First-principles data

MnNiP [P-62m], C substituting for P (next to 3 Mn and 6 Ni), 1 in 9 | GGA-PBE | DOS near EF (about ±0.4 eV): 0.609 states/eV per atom | spin polarization near the Fermi level: -51.27 % | net spin magnetic moment per cell: 20.82 Bohr magnetons | largest atomic spin magnetic moment: 2.510 Bohr magnetons